| formula | symmetry | system | functional | remark | result |
|---|---|---|---|---|---|
| ordered Al0.8Ga0.2N | I-4m2 | - | DFT (r2SCAN) | doubtful | hole effective mass mh* harmonically averaged over directions 0.721 m_0 |
| C14H4S12 | P-1 | -3% biaxial strain in the (001) plane | mTASK | doubtful | hole effective mass mh* harmonically averaged over directions 1.903 m_0 |
| NOFCl2 | P21/c | - | r2SCAN+D3(BJ) | doubtful | hole effective mass mh* harmonically averaged over directions 3.518 m_0 |
| C10H14O4Pt | P-1 | - | optB88-vdW | doubtful | hole effective mass mh* harmonically averaged over directions 2.244 m_0 |
| K3TaSe3Te | Cmc21 | - | DFT-LDA | - | hole effective mass mh* harmonically averaged over directions 0.963 m_0 |
| Ca2BiSbO6 | C2/m | on the lattice of Ba2BiSbO6 | LAK | doubtful | hole effective mass mh* harmonically averaged over directions 1.511 m_0 |
| Zn2SnSiO6 | R3 | - | vdW-DF | doubtful | hole effective mass mh* harmonically averaged over directions 4.037 m_0 |
| Sc3IrO6 | R-3 | +0.5% biaxial strain in the (0001) plane | DFT (PBEsol) | - | hole effective mass mh* harmonically averaged over directions 2.369 m_0; strain-induced change in total energy 0.310 meV per atom; average of the two in-plane principal stresses (tension taken as positive) 0.978 GPa |
| Cs3ReO4 | Imm2 | - | DFT (PBEsol) | - | hole effective mass mh* harmonically averaged over directions 2.834 m_0 |
| Ba2AlGaSn2H2 | P3m1 | +2.25% uniaxial strain along [0001], other dimensions held | GLLB-SC | - | hole effective mass mh* harmonically averaged over directions 0.097 m_0 |
| C34H24Te2 | C2/c | - | DFT-LDA | - | hole effective mass mh* harmonically averaged over directions 1.063 m_0 |
| In2Tl2Al3P7 | R3m | - | DFT (PBEsol) | doubtful: the gap is so narrow that the bands may be inverted | hole effective mass mh* harmonically averaged over directions 0.090 m_0 |
| Lu2MoWN6 | R3 | - | DFT (PBEsol) | doubtful | hole effective mass mh* harmonically averaged over directions 0.916 m_0 |
| PbHgS2 | P3m1 | at 2 GPa | DFT (PBEsol) | - | hole effective mass mh* harmonically averaged over directions 0.606 m_0 |
| LaCuO2 | P63/mmc | - | DFT (PBEsol) | doubtful | hole effective mass mh* harmonically averaged over directions 1.969 m_0 |
| InScCl6 | C2 | - | DFT-LDA | doubtful | hole effective mass mh* harmonically averaged over directions 1.660 m_0 |
| H4NiNBr3 | P63 | - | DFT (PBEsol) | doubtful | hole effective mass mh* harmonically averaged over directions 1.589 m_0 |
| C10H24Cu2N4O8 | P-1 | at 2 GPa | HSE06+D3(BJ) | not the ground state; doubtful | hole effective mass mh* harmonically averaged over directions 2.247 m_0 |
| MgZn2Hg2Te5 | Cm | - | DFT (PBEsol) | - | hole effective mass mh* harmonically averaged over directions 0.128 m_0 |
| BaNiO2 | Cmcm | +0.8% biaxial strain in the (100) plane | DFT (PBEsol) | doubtful | hole effective mass mh* harmonically averaged over directions 1.176 m_0 |
| Ho2CN2O2 | P-3m1 | at 5 GPa | hybrid DFT (HSE06) | doubtful: the cells may be in different spin or electronic states, so their differences needn't come from the stated change | hole effective mass mh* harmonically averaged over directions 2.913 m_0; largest atomic spin magnetic moment 3.940 Bohr magnetons |
| C6N6S3 | P21 | - | rVV10 | - | hole effective mass mh* harmonically averaged over directions 3.269 m_0 |
| MgHg2WN4 | I-42m | - | DFT (r2SCAN) | - | hole effective mass mh* harmonically averaged over directions 3.076 m_0 |
| LuRhH6 | R-3m | - | DFT (PBEsol) | - | hole effective mass mh* harmonically averaged over directions 0.197 m_0; Hill-averaged shear modulus GH 50.48 GPa; polycrystalline Young's modulus (Hill) 127.5 GPa; elastic constant C11 180.0 GPa; elastic constant C12 49.59 GPa |
| Ba2Mg2Sb3 | C2/m | +1% uniaxial strain along [001] | DFT (r2SCAN) | - | hole effective mass mh* harmonically averaged over directions 0.451 m_0; strain-induced change in total energy 0.636 meV per atom; longitudinal stress in uniaxial tension (+) or compression (−) 0.624 GPa |
| C10H8N2 | P21/c | +2% uniaxial strain along [001] | rSCAN | doubtful | hole effective mass mh* harmonically averaged over directions 4.133 m_0 |
| AuCN | P6mm | - | DFT-LDA | doubtful | hole effective mass mh* harmonically averaged over directions 2.260 m_0 |
| GeSi7 | Cm | - | DFT (r2SCAN) | - | hole effective mass mh* harmonically averaged over directions 0.206 m_0 |
| C4H10Cl2N10Zn | C2/c | at 12 GPa | DFT (r2SCAN) | doubtful | hole effective mass mh* harmonically averaged over directions 3.022 m_0 |
| Cs2Na2HfTe4 | C222 | - | DFT (r2SCAN) | - | hole effective mass mh* harmonically averaged over directions 0.979 m_0 |
| ordered Si0.5Sn0.5 | I-4 | -0.8% biaxial strain in the (001) plane | DFT (PBEsol) | - | hole effective mass mh* harmonically averaged over directions 0.104 m_0; strain-induced change in total energy 1.146 meV per atom; average of the two in-plane principal stresses (tension taken as positive) -0.861 GPa |
| CaMgLa2O5 | Immm | - | rSCAN | - | hole effective mass mh* harmonically averaged over directions 1.381 m_0 |